Simulation summary

An Al dopant on a Ge site (Al_Ge) in KGeH3 in No. 11 (in equilibrium with the host's decomposition products) was studied in r²SCAN with HSE06 band edges, where its formation energy with Fermi level in mid gap equals 0.98 eV.